According to r²SCAN+U, nickel(III) oxide (R-3c, No. 167) has a largest site-resolved magnetic moment of 1.17 μ_B, a saturation magnetic polarisation Js of 0.51 T and an absolute spin polarisation at the Fermi level of 100 %.
At the r2SCAN meta-GGA level, Ga2La13 (P-1, No. 2) (remark: the magnetic order is undecided) shows a largest site-resolved magnetic moment of 0.12 μ_B, a saturation magnetic polarisation Js of 0.01 T and an absolute spin polarisation at the Fermi level of 4 %.
According to r2SCAN meta-GGA, WZr15O32 (P1, No. 1) (remark: the magnetic order is undecided) has a largest site-resolved magnetic moment of 0.87 μ_B, a saturation magnetic polarisation Js of 0.04 T and an E(lowest non-FM order) − E(FM) of 0.0 meV per magnetic atom.
According to r2SCAN meta-GGA, Sr6Pt (Pnma) has a largest site-resolved magnetic moment of 0.02 μ_B, a saturation magnetic polarisation Js of 0.02 T and an absolute spin polarisation at the Fermi level of 9 %.
According to r2SCAN meta-GGA, AlMnDy (Imma, No. 74) (remark: 4f moments left out) has a largest site-resolved magnetic moment of 3.77 μ_B and an E(lowest non-FM order) − E(FM) of -62.4 meV per magnetic atom.
At the r2SCAN meta-GGA level, ZrFe6Al6 (Immm) shows a largest site-resolved magnetic moment of 2.24 μ_B, a saturation magnetic polarisation Js of 0.78 T, an absolute spin polarisation at the Fermi level of 10 % and an E(lowest non-FM order) − E(FM) of 5 meV per magnetic atom.
At the r2SCAN meta-GGA level, La6CoPb2 (Amm2) shows a largest site-resolved magnetic moment of 1.52 μ_B, a saturation magnetic polarisation Js of 0.00 T, an absolute spin polarisation at the Fermi level of 0.00 % and an E(lowest non-FM order) − E(FM) of -13 meV per magnetic atom.
At the r2SCAN meta-GGA level, cesium superoxide (C2/m, No. 12) (remark: the magnetic order is undecided) shows a largest site-resolved magnetic moment of 0.32 μ_B and a saturation magnetic polarisation Js of 0.17 T.
Experiment gives UPt3 (phase not stated) an ordered moment of 0.02 μB (single crystal, for U, preliminary, neutron scattering). According to r2SCAN meta-GGA, UPt3 (Pm-3m) has a largest site-resolved magnetic moment of 2.00 μ_B, a saturation magnetic polarisation Js of 0.35 T, an absolute spin polarisation at the Fermi level of 93 % and an E(lowest non-FM order) − E(FM) of 17 meV per magnetic atom.
According to r2SCAN meta-GGA, Sr2FeAlO6 (P4/mmm) has a largest site-resolved magnetic moment of 2.69 μ_B, a saturation magnetic polarisation Js of 0.38 T, an absolute spin polarisation at the Fermi level of 40 % and an E(lowest non-FM order) − E(FM) of 9 meV per magnetic atom.
According to r²SCAN+U, VCu8Sr7O16 (Imm2, No. 44) (remark: the magnetic order is undecided) has a largest site-resolved magnetic moment of 1.56 μ_B, a saturation magnetic polarisation Js of 0.06 T, an absolute spin polarisation at the Fermi level of 2 % and an E(lowest non-FM order) − E(FM) of -2 meV per magnetic atom.
At the r²SCAN+U level, CuCdF4 (I4/mcm) shows a largest site-resolved magnetic moment of 0.79 μ_B, a saturation magnetic polarisation Js of 0.00 T and an E(lowest non-FM order) − E(FM) of -1 meV per magnetic atom.
According to r²SCAN+U, Cr4Cu2CaBa4F28 (C2, No. 5) (remark: the magnetic order is undecided) has a largest site-resolved magnetic moment of 2.37 μ_B, a saturation magnetic polarisation Js of 0.17 T and an E(lowest non-FM order) − E(FM) of -27 meV per magnetic atom.
At the r2SCAN meta-GGA level, Nb7FeLi24O32 (R3m, No. 160) (remark: the magnetic order is undecided) shows a largest site-resolved magnetic moment of 2.25 μ_B, a saturation magnetic polarisation Js of 0.06 T and an E(lowest non-FM order) − E(FM) of 0.0 meV per magnetic atom.
According to r2SCAN meta-GGA, CaLa2O2 (I4/mmm) has a largest site-resolved magnetic moment of 0.16 μ_B, a saturation magnetic polarisation Js of 0.09 T and an absolute spin polarisation at the Fermi level of 1 %.
According to r²SCAN+U, NaMgFe(SO4)3 (R3c) has a largest site-resolved magnetic moment of 4.05 μ_B, a saturation magnetic polarisation Js of 0.00 T and an E(lowest non-FM order) − E(FM) of -23 meV per magnetic atom.
At the r²SCAN+rVV10 level, VCl3·6H2O (R-3c, No. 167) (remark: the magnetic order is undecided) shows a largest site-resolved magnetic moment of 1.55 μ_B, a saturation magnetic polarisation Js of 0.10 T and an E(lowest non-FM order) − E(FM) of 0.0 meV per magnetic atom.
At the r2SCAN meta-GGA level, CoCd31O16Te16 (C2, No. 5) (remark: the magnetic order is undecided) shows a largest site-resolved magnetic moment of 2.31 μ_B, a saturation magnetic polarisation Js of 0.02 T and an E(lowest non-FM order) − E(FM) of -1 meV per magnetic atom.
According to r2SCAN meta-GGA, Al3Pd2Eu (P6/mmm, No. 191) (remark: the magnetic order is undecided) has a largest site-resolved magnetic moment of 6.76 μ_B, a saturation magnetic polarisation Js of 0.76 T, an absolute spin polarisation at the Fermi level of 45 % and an E(lowest non-FM order) − E(FM) of 1 meV per magnetic atom.
At the r2SCAN meta-GGA level, Cd8Zn3OsTe12 (P1) shows a largest site-resolved magnetic moment of 1.06 μ_B, a saturation magnetic polarisation Js of 0.00 T and an E(lowest non-FM order) − E(FM) of -4 meV per magnetic atom.
At the r2SCAN meta-GGA level, RuMnAs2 (Pmc21, No. 26) shows a largest site-resolved magnetic moment of 3.32 μ_B, a saturation magnetic polarisation Js of 0.56 T, an absolute spin polarisation at the Fermi level of 5 % and an E(lowest non-FM order) − E(FM) of 31 meV per magnetic atom.
At the r2SCAN meta-GGA level, CdPd2Y5 (I4/mcm, No. 140) (remark: the magnetic order is undecided) shows a largest site-resolved magnetic moment of 0.07 μ_B, a saturation magnetic polarisation Js of 0.04 T, an absolute spin polarisation at the Fermi level of 3 % and an E(lowest non-FM order) − E(FM) of 4 meV per magnetic atom.
According to r²SCANh, Ca32Ti7NbN32 (P1) (remark: the magnetic order is undecided) has a largest site-resolved magnetic moment of 0.04 μ_B and a saturation magnetic polarisation Js of 0.01 T.
At the r²SCAN+U level, Co2K6O7 (P21/c, No. 14) shows a largest site-resolved magnetic moment of 2.91 μ_B, a saturation magnetic polarisation Js of 0.00 T and an E(lowest non-FM order) − E(FM) of -157 meV per magnetic atom.